Calculated properties

Within rev-vdW-DF2, the reaction AlH3(N(CH3)3)* → AlH2(N(CH3)3)* + H* on Al/Rh-terminated RhAl(110) precovered with 15.8 Rh per nm² (1.01 nm² cell) is found to have a transition-state Al–H bond length for the bond being broken of 2.07 Å, an absolute value of the transition-state imaginary frequency, frozen slab of 259 cm^-1, a q$_{Bader}$(ads) at the TS of 1.10 e and a zero-point energy correction to the forward activation energy of -0.04 eV.